Simulation summary

Crystal & Space group & Functional & Remark & Formation energy from the elements [eV per atom] \\
\hline
NbS3Sc & R-3 & SCAN & doubtful: it includes the strain energy of another functional's geometry & -1.61 \\
ordered PtGe0.5Si0.5 & Pmc2_1 & PET-OMat-S (machine-learned potential) & - & -0.55 \\
Heusler MnFe2Al & Fm-3m & r2SCAN meta-GGA & not the ground state; doubtful: it includes the strain energy of another functional's geometry & 0.04 \\
BrClInK & P4mm & GGA-PBEsol & - & -1.29 \\
C2CdGeZr4 & P-6m2 & GGA-PBE & - & -0.75 \\
LiNaSb2Se4 & Cm & PET-OMat-S (machine-learned potential) & - & -0.62 \\
AsCuRh & P-62m & r2SCAN meta-GGA & - & -0.21 \\
AlNRu & P4/nmm & optB86b-vdW & doubtful: it includes the strain energy of another functional's geometry & 0.25 \\